{"formula": "[MoO2(C7H5O3)(OH)(H2O)] dissolved in water", "case": "distorted octahedral, singlet, ligand bound by 1 carboxyl O and 1 phenolic O, protonated at carboxyl O; ligand, in any protonation state: salicylate", "xc": "B3LYP-D4/C-PCM with no outer waters", "bond length from Mo to the ligand's phenolic O [Å]": 1.955, "bond length r(Mo–O) to the ligand's carboxyl group [Å]": 2.273, "Mo–O bond length for the oxo ligand [Å]": 1.708, "Mo–OH distance [Å]": 1.916, "molybdenum–water bond length [Å]": 2.410}